Calculated properties

At the HSE06 with r2SCAN's spin-orbit shift level, a vertical PtTeS/MoSe2 heterostructure of monolayers shows a calculated E_g(MoSe2) of 1.79 eV and a calculated E_g(PtTeS) of 1.23 eV.
According to HSE06 with r2SCAN's spin-orbit shift, a vertical PtTeS/PtSSe heterostructure of monolayers has a calculated E_g(PtSSe) of 2.11 eV and a calculated E_g(PtTeS) of 1.23 eV.
At the HSE06 with r2SCAN's spin-orbit shift level, ZrS2 on PtTeSe shows a calculated E_g(PtTeSe) of 1.13 eV and a calculated E_g(ZrS2) of 1.98 eV.
At the HSE06 with r2SCAN's spin-orbit shift level, BiTeCl on WSi2N4 (remark: unreliable, as it has next to no gap) shows a calculated E_g(WSi2N4) of 2.73 eV and a calculated E_g(BiTeCl) of 1.54 eV.
According to HSE06 with r2SCAN's spin-orbit shift, a vertical ZrSSe/HfSe2 heterostructure of monolayers has a calculated E_g(HfSe2) of 1.13 eV and a calculated E_g(ZrSSe) of 1.38 eV.
According to HSE06 with r2SCAN's spin-orbit shift, a vertical ZrS3/Cu2WS4 heterostructure of monolayers has a calculated E_g(Cu2WS4) of 2.48 eV and a calculated E_g(ZrS3) of 2.01 eV.
According to HSE06 with r2SCAN's spin-orbit shift, PbI2 on BiOI has a calculated E_g(BiOI) of 2.01 eV and a calculated E_g(PbI2) of 2.54 eV.
At the HSE06 with r2SCAN's spin-orbit shift level, a vertical HfS2/MoSeS heterostructure of monolayers shows a calculated E_g(MoSeS) of 1.94 eV and a calculated E_g(HfS2) of 2.01 eV.
According to HSE06 with r2SCAN's spin-orbit shift, a vertical ZrNCl/GeS heterostructure of monolayers has a calculated E_g(GeS) of 2.38 eV and a calculated E_g(ZrNCl) of 2.88 eV.
At the HSE06 with r2SCAN's spin-orbit shift level, a vertical PtO2/SnS2 heterostructure of monolayers shows a calculated E_g(SnS2) of 2.46 eV and a calculated E_g(PtO2) of 3.43 eV.
At the HSE06 with r2SCAN's spin-orbit shift level, a vertical In2Se3-oct/InSe heterostructure of monolayers shows a calculated E_g(InSe) of 2.39 eV and a calculated E_g(In2Se3-oct) of 1.50 eV.